DFT results

formula  space group  case  method  calculated smallest valence-to-conduction band gap at the same k-point [eV]
Al$_{2}$InN$_{4}$Sc  No. 160  +0.5% biaxial strain in the (0001) plane  GGA-PBEsol  2.427